Calculated properties

When a Cl atom (in Cl3Si; bonded to Si; one of 2 alike) of reacted SiCl4 (split into Cl3Si (on S and Zn) and Cl (on Zn)) on bare zinc-blende ZnS(110) (coverage 0.82 per nm²) is calculated with r2SCAN+rVV10 (remark: other products may be lower), the bond distance R(Cl–Si) is 2.03 angstrom and the height h above the top non-H atom of the adsorbate-free slab is 4.5 angstrom.
When a Cl atom (bonded to Si; one of 3 alike) of intact adsorbed Si2Cl6 on bare monoclinic HfO2(-111) (coverage 0.76 per nm²) is calculated with r2SCAN+rVV10 (remark: at best metastable, as a reacted form is lower), the bond distance R(Cl–Si) is 2.04 angstrom and the height h above the top non-H atom of the adsorbate-free slab is 4.2 angstrom.
We ran r2SCAN+rVV10 on a Cl atom (bonded to Si of the surface) of reacted WCl6 (split into Cl5W (on Co and Si) and Cl (on Si)) on bare CoSi2(111), ending in a Si-Co-Si trilayer (coverage 0.91 per nm²) (remark: other products may be lower) and found that its Cl(adsorbate)-Si(surface) bond distance is 2.08 angstrom and its height h above the top non-H atom of the adsorbate-free slab is 1.9 angstrom.
We ran r2SCAN+rVV10 on a Cl atom (bonded to Si; one of 2 alike) of intact adsorbed SiHCl3 on hydroxylated wurtzite ZnO(0001) surface with 5.6 OH per nm² in bridge sites (coverage = 0.92/nm2) (remark: the slab has an unscreened polarization field; at best metastable, as a reacted form is lower; a bond of the surface opens) and found that its bond distance R(Cl–Si) is 2.24 angstrom and its height h above the top non-H atom of the adsorbate-free slab is 1.2 angstrom.
When a surface Cl atom (bonded to Si, and to Hf of the adsorbate; 0.9 Å below the adsorbate-free surface's top heavy atom) beside intact adsorbed Hf(NMe2)4 on Si₀.₅Ge₀.₅(100)-(2×1):Cl with one Cl per dimer atom (coverage = 0.82/nm2) is calculated with r2SCAN+rVV10 (remark: one random arrangement of the alloy; at best metastable, as a reacted form is lower), the bond distance R(Cl–Si) is 2.35 angstrom and the r(Cl_surf–Hf_ads) is 2.77 angstrom.
We ran r2SCAN+rVV10 on a Cl atom (bonded to Si) of intact adsorbed SiMe2Cl2 on adsorbate-free Ir (111) facet (coverage = 0.98/nm2) (remark: at best metastable, as a reacted form is lower) and found that its bond distance R(Cl–Si) is 2.05 angstrom and its height h above the top non-H atom of the adsorbate-free slab is 5.8 angstrom.
We ran r2SCAN+rVV10 on a Cl atom (in Cl5Si2; bonded to Si; one of 5 alike) of the adsorbed product of the step O-H* + Si2Cl6 → O-Si(SiCl3)Cl2* + HCl (SiCl3 = trichlorosilyl) on AlN(10-10), with one OH on each top Al and one H on each top N (coverage 1.08 per nm²) (remark: the surface is metastable, as it has a lower form; the product may have lower forms) and found that its bond distance R(Cl–Si) is 2.06 angstrom and its height h above the top non-H atom of the adsorbate-free slab is 1.5 angstrom.
We ran r2SCAN+rVV10 on a Cl atom (in Cl3Si; bonded to Si; one of 2 alike) of the adsorbed product of the step Si2Cl6 → SiCl3* + SiCl3* (SiCl3 = trichlorosilyl) on clean TiN(100) slab (coverage = 0.86/nm2) (remark: the product may have lower forms) and found that its bond distance R(Cl–Si) is 2.07 angstrom and its height h above the top non-H atom of the adsorbate-free slab is 4.3 angstrom.